Calculated properties

| Formula | Symmetry | System | Theory | Remark | Result |
|---|---|---|---|---|---|
| trigonal GaIn7Sb5As3 | P3m1, #156 | pressurized to 4 GPa | PBEsol+D3(BJ) | - | theoretical bandgap energy 0.00 eV |
| hexagonal PtCo6Ir | P-6m2, #187 | - | MACE-MPA-0 (machine-learned potential) | without LO-TO splitting | highest-frequency Γ mode without LO–TO splitting 238 cm⁻¹ |